Computed values

NaLi2O3 in R32 | PBEsol (remark: doubtful: the cell and its end members may not have kept one structure) | enthalpy of mixing ΔH_mix from the P-6m2 end members LiO and NaO: 106.0 meV per atom